Task: estimate the HSE06 result for defect complex V_O + 2 F near the heterointerface of an amorphous HfO2 film on amorphous SiO2 (2.7 Å from interface 1 on the amorphous HfO2 side) (remark: one site in one model; one charge is only metastable; the glass itself may hold the carrier; includes a wider rearrangement of the stack; this method missed its lab check).
Answer: Et − Ev (+1/0), a-HfO2 -0.18 eV